CaTiFe4 (F-43m)
functional: GGA-PBEsol
remark: doubtful
magnetic moment: 0.87 μB/atom

ScBiFe2O6 (R3, rhombohedral), ↑↓↑↓ spin stacking of (0001) planes
functional: GGA-PBEsol
magnetic moment: 0.00 μB/atom

MnNiSe2 (R-3m, rhombohedral)
functional: r²SCAN
magnetic moment: 1.39 μB/atom

NbMoSe3Te (P3m1, trigonal)
functional: rev-vdW-DF2
remark: doubtful
magnetic moment: 0.03 μB/atom